Computed values

SCAN+rVV10 predicts that Ba2GeO4 (Fddd) has a calculated smallest direct gap of 4.203 eV.

GW (G₀W₀@r2SCAN) gives Cd3Zn4Se7 (R3m) (-1% biaxial strain in the (0001) plane) a calculated smallest direct gap of 1.729 eV.